DFT results

crystal; space group; method; calculated bandgap energy [eV]; experiment
BiOsSe; P21/c, No. 14; hybrid DFT (HSE06); 1.20; -
epsilon-In2S3; -; hybrid DFT (HSE06); 1.45; In2S3 (β, I41/amd): band gap 2.0 eV (direct)